{"formula": "CaFe2O4-type CaGa₂O₄", "case": "(100) surface", "xc": "r2SCAN", "γ_surf [J m⁻²]": 1.30}
{"formula": "rock-salt BaS", "sg": "Fm-3m", "xc": "HSE06", "computed band gap [eV]": 3.14, "measured": "band gap = 3.8 eV (rock salt, indirect)"}
{"formula": "LaScGaN₃", "sg": "Cc", "case": "(100) surface", "xc": "r2SCAN", "γ_surf [J m⁻²]": 1.10}
{"formula": "FeZn", "sg": "P4/mmm", "case": "(100) surface", "xc": "r2SCAN", "work function φ [eV]": 4.24}
{"formula": "A15 Mo₃Ge", "case": "gap: HSE06", "xc": "PBEsol, with independent particles", "thickness for OD 3 at 193 nm [nm]": 36, "refractive index n of the film at 193 nm": 1.89, "193 nm k value of the film": 2.93}
{"formula": "Ge₅S₁₈", "sg": "P2", "xc": "DD-RSH-CAM with spin-orbit coupling", "computed minimum direct energy gap less the fundamental gap with the dielectric-dependent range-separated hybrid DD-RSH-CAM [eV]": 0.07}
{"formula": "Ag10In6P7", "sg": "P-4m2", "case": "(100) surface", "xc": "r2SCAN", "γ_surf [J m⁻²]": 0.76}
{"formula": "ordered AgIn₀.₅Al₀.₅Te₂", "sg": "I-4", "xc": "r2SCAN's bands fitted to HSE06's (with spin-orbit coupling)", "HSE06+SOC band gap of the bands used [eV]": 1.32}
{"formula": "NbMnCo2", "sg": "Fm-3m", "xc": "r2SCAN", "minimum directional plasma frequency [eV]": 3.89, "intraband plasma frequency maximised over crystal directions [eV]": 3.89, "intraband plasma frequency for a-axis polarisation [eV]": 3.89, "intraband plasma frequency for b-axis polarisation [eV]": 3.89, "intraband plasma frequency for c-axis polarisation [eV]": 3.89, "square root of the Fermi-surface average of v_F² [10⁵ m/s]": 3.88}
{"formula": "Zn₂AuGaTe₄", "sg": "I-42m", "case": "temperature: 300", "xc": "Boltzmann equation in r2SCAN", "Tr(κ_L)/3 at 300 K from DFT (r2SCAN) and the Boltzmann transport equation [W/(m·K)]": 1.47, "κ_lat along the lowest-conductivity axis (T = 300 K, BTE, r²SCAN) [W/(m·K)]": 1.25, "r2SCAN Boltzmann-transport lattice thermal conductivity anisotropy (highest/lowest direction) at 300 K": 1.26, "r2SCAN BTE mode-averaged phonon linewidth normalized by frequency at 300 K [%]": 3.57, "Wigner coherence term as a fraction of the total lattice thermal conductivity at 300 K (r2SCAN, Boltzmann transport) [%]": 6.50}
{"formula": "TmBiO₃", "sg": "R3c", "xc": "PBEsol, with the gap widened to HSE06's", "remark": "4f levels left out", "ε_∞ (scissor-corrected to the HSE06 gap)": 4.4, "static dielectric constant with the band gap corrected to the HSE06 value": 16.2}
{"formula": "Gd₂Ir₃Zn", "sg": "R-3m", "case": "(12-32) surface", "xc": "r2SCAN", "γ_surf [J m⁻²]": 1.73}
{"formula": "Ga₃GeSbAs₂", "sg": "Imm2", "case": "(010) surface", "xc": "r2SCAN+rVV10", "remark": "may be polar", "γ_surf [J m⁻²]": 0.76}
{"formula": "YPd₃Se₄", "sg": "Pm-3n", "xc": "r2SCAN", "shear elastic modulus [GPa]": 21, "elastic modulus [GPa]": 58}
{"formula": "NiW₂O₆", "sg": "P4₂/mnm", "case": "temperature: 300", "xc": "Boltzmann equation in r2SCAN+U", "remark": "without scattering by spins", "mean phonon thermal conductivity κ_ph at 300 K calculated using r2SCAN with a Hubbard U correction [W/(m·K)]": 10.7, "κ_lat along the lowest-conductivity axis (T = 300 K, BTE, r²SCAN+U) [W/(m·K)]": 8.65, "κ_L,max/κ_L,min at 300 K from the r²SCAN+U phonon BTE": 1.35}
{"formula": "Ag₂Sn₂Ge₃P₆", "sg": "I-42m", "xc": "r2SCAN+rVV10", "bulk elastic modulus [GPa]": 59}
{"formula": "CdScInO₄", "sg": "Pnma", "xc": "r2SCAN", "computed band gap [eV]": 2.19}
{"formula": "Ra₄Pt₅Cd", "sg": "C2/m", "xc": "PBEsol", "total magnetic moment per atom [μB per atom]": 0.00}
{"formula": "ErPd₅As", "sg": "P4/mmm", "xc": "anisotropic Eliashberg theory in r2SCAN", "anisotropic Eliashberg T_c (r2SCAN) [K]": 0.0}
{"formula": "Sc₂₇Os₉C₃₄", "sg": "Cm", "xc": "r2SCAN+rVV10", "crystallographic density D_x [g/cm^3]": 6.72, "energy relative to competing phases [meV/atom]": 32, "crystal binding energy relative to isolated atoms [eV per atom]": 7.02, "electronic DOS g(E_F) [per eV per atom]": 0.25}
{"formula": "BaRh₃Ga₂", "sg": "P6/mmm", "xc": "r2SCAN", "300 K resistivity of 8-nm-wide square nanowires calculated with the r²SCAN functional [μΩ·cm]": 9.2}
{"formula": "Ag₂RhIrO₄", "sg": "P-31m", "case": "temperature: 300, grain: 50", "xc": "Boltzmann equation in PET-MAD, on a structure that the potential relaxed and DFT didn't", "coherence (tunnelling) conductivity normalised to total κ_L at 300 K (BTE, MLIP force constants) [%]": 1.85, "MLIP-BTE ratio of four-phonon to total scattering for heat-conducting modes at T = 300 K [%]": 12.2, "phonon mean free path at which the normalized cumulative κ_L reaches 0.5 (BTE with an MLFF, T = 300 K) [nm]": 81.6, "lattice thermal conductivity κ_a at 300 K (Boltzmann transport, ML potential) [W/(m·K)]": 30.51, "MLIP-based phonon thermal conductivity in the b direction at 300 K from Boltzmann transport theory [W/(m·K)]": 30.51, "lattice contribution to the c-axis thermal conductivity at 300 K from Boltzmann transport theory with a machine learning potential (MLP) [W/(m·K)]": 18.34}
{"formula": "Ba2YAg5S6", "sg": "C2/m", "case": "(31-1) surface", "xc": "r2SCAN", "γ_surf [J m⁻²]": 0.44}
{"formula": "Y₄ZrIr₂", "sg": "C2/c", "xc": "phonons alone in r2SCAN, at 300 K", "electron MFP at 300 K from r²SCAN [nm]": 1.4}